Computed values

1. surface step Rh(CH2CHCH2)(CO)2* + O* → Rh(CH2CHCH)(CO)2* + OH* on the (111) face of rhodium: RPBE//rev-vdW-DF2 barrier height from the separately adsorbed reactants 1.77 eV
2. surface step CH3C(CH)(CH3)NH2* + O* → CH3C(C)(CH3)NH2* + OH* on the (110) face of molybdenum: r2SCAN+rVV10//rev-vdW-DF2 (remark: the same calculation in rev-vdW-DF2 missed its lab check) barrier height from the separately adsorbed reactants 1.34 eV
3. surface step CH3CO* + O* → CH2CO* + OH* on the (0001) face of ruthenium: RPBE//rev-vdW-DF2 (remark: the barrier may be too low, as DFT didn't follow the whole path) barrier height from the separately adsorbed reactants 1.52 eV
4. cyclo[C(CHCH)CHCHCHCH]_ad + O_ad → cyclo[C(CHC)CHCHCHCH]_ad + OH_ad on the (111) surface of Ir: RPBE//rev-vdW-DF2 barrier height from the separately adsorbed reactants 1.42 eV